tetragonal Ni₆PdW (P4/mmm, tetragonal), substitutional platinum impurity at the palladium site, 1 out of 4 by DFT (PBEsol) => substitution energy E_sub -0.27 eV